[HSE with spin-orbit coupling, exact exchange interpolated by composition] AlGaIn2Sb4 (ε = −2%): height of the lowest X or L valley = -0.105 eV
[HSE with spin-orbit coupling, exact exchange interpolated by composition] Ga2AsSb (ε = −2%): height of the lowest X or L valley = 0.0432 eV
[HSE with spin-orbit coupling, exact exchange interpolated by composition] Ga3InSb4 (ε = −0.8%): height of the lowest X or L valley = 0.308 eV
[HSE with spin-orbit coupling, exact exchange interpolated by composition] AlIn3Sb4 (ε = +1%): height of the lowest X or L valley = 0.398 eV
[HSE with spin-orbit coupling, exact exchange interpolated by composition] In4AsP3 (ε = +1.75%): height of the lowest X or L valley = 0.915 eV